Computed values

harmonic transition-state theory on optB88-vdW//rev-vdW-DF2 run on reaction Ru(chd)(CO)2* → Ru(chd)(CO)* + CO* on Ru(10-15), chd: 1,3-cyclohexadiene (remark: the same calculation in rev-vdW-DF2 missed its lab check on barriers; an adsorbate's ring lies on the surface, and has nearly left its metal) finished: lg(k_rev/s⁻¹) at 300 °C, site-normalised, unit coverages = 12.6